DFT results

crystal & symmetry & system & theory & result & experimental value \\
\hline
monoclinic As3Ga4N & Cm, no. 8 & - & HISS & mean atomic volume 19.1 Å^3/atom & - \\
rock salt magnesium monoxide & - & +3% shear deformation between [001] and [110] & B1WC & theoretical E_g^dir 6.152 eV & unstrained MgO (Fm-3m): band gap 7.8 eV (direct) \\
orthorhombic intermetallic Mg3Y6Al2In & Immm, no. 71 & - & DFT-PBEsol & formation energy from the elements -0.34 eV per atom & - \\
trigonal ScAlWO6 (scandium aluminum tungsten oxide) & P312, no. 149 & - & hybrid DFT (HSE06) & theoretical energy band gap 4.30 eV & - \\